DFT results

formula, symmetry, system, functional, remark, result, experiment
Th-Co compound Th₃Co, Cmcm, -, DFT (PBEsol), -, D_calc 12.44 g/cm^3; total DOS at the Fermi energy 1.10 per eV per atom, -
Cu₁₁S₈ (copper sulfide), R3m, -, r2SCAN meta-GGA, -, formation energy from the elements -0.23 eV per atom, -
Ti-Ta-V compound TiTa₂V₆, P-3m1, -, DFT (PBE), -, volume 15.0 Å3/atom, -
Cr₂GeC MAX phase, -, -, DFT (PBE), -, largest site-resolved magnetic moment 0.74 μ_B; net magnetization 0.00 T; modulus of the electron spin polarization P(E_F) 0.0 %; energy by which FM order is favored over the best competing order -18 meV per magnetic atom, -
Mg₆As₂O₁₁, P-1, -, DFT (PBE), -, net spin moment 0.00 μB/atom, -
MoTe4Br, P-1, -, rev-vdW-DF2, -, net spin moment 0.00 μB/atom, -
K3FeO3, C2/m, -, DFT (PBE), -, net spin moment 0.00 μB/atom, -
V-Mo-Co compound VMoCo₂, Fm-3m, -, r2SCAN meta-GGA, -, volume 12.8 Å3/atom, -
NbS₄ (niobium sulfide), Ibam, -, HSEsol, -, volume 24.4 Å3/atom, -
NH4ReO4, I41/a, -, DFT (PBE), -, D_calc 3.58 g/cm^3; E_compound − E_competing phases -62 meV atom⁻¹; E_coh per atom 4.61 eV per atom, density = 3.97 g/cm³ (298 K)
La₃Cu₂Br₂ (lanthanum copper bromide), P-3m1, -, r2SCAN meta-GGA, -, K_0 44 GPa, -
TiWC₂ (titanium tungsten carbide), Pnma, -, r2SCAN meta-GGA, -, formation energy from the elements -0.34 eV per atom, -
CuNiO(PO4), C2/m, compare: mixture, DFT (PBE), -, PBE-optimized volume 11.67 Å3/atom; energy of formation calculated with the PBE functional -1.289 eV per atom; max. atomic moment μ_max (PBE) 0.84 μ_B, -
cubic perovskite SrTcO₃, -, -, "r²SCAN linear response, mean field", -, molecular-field Néel point from a linear-response calculation 1216 K, -
NdBiO₂Br₂, P4mm, -, HSE06 hybrid DFT, 4f levels left out, theoretical direct band gap 3.41 eV, -
Li-Mg-Bi compound Li₄MgBi₂, I2₁2₁2₁, -, DFT (PBE), -, theoretical bandgap energy 0.24 eV, -